Task: estimate the r²SCAN + defect scattering theory result for cubic Al2Ca [No. 227] (remark: not checked against measurements; this defect holds the excess only below a site fraction of about 3e-08 at 400 °C).
Answer: residual resistivity per at.% excess Ca in the dilute limit, with Al vacancies as the compensating defect 50.4 μΩ-cm